DFT results

At the r2SCAN+SOC level, monoclinic SnCdCu<sub>2</sub>Te<sub>3</sub>Se [#8] (remark: The undoped crystal's own electrons and holes change the coefficient by 10 μV/K or more up to 10¹⁹ per cm³ at 300 K, up to 10²⁰ at 600 K and up to 10²⁰ at 900 K, and the second set's often at heavier doping and lower temperature too. Those values, of which some even have their sign reversed, hang on the gap, and on giving electrons and holes the same relaxation time. r2SCAN usually makes a gap too narrow. HSE06 gives these bands a gap of 0.51 eV) shows a undoped conductivity over relaxation time (300 K) of 0.51 ×10¹⁸ per Ω m s, a undoped conductivity over relaxation time (600 K) of 1.9 ×10¹⁸ per Ω m s and a undoped conductivity over relaxation time (900 K) of 4.0 ×10¹⁸ per Ω m s.
According to r²SCAN, monoclinic ZnNaKO<sub>2</sub> [#15] (at 300 K) has a frequency below which heat is carried (50%) of 77 cm-1 and a frequency below which heat is carried (90%) of 275 cm-1.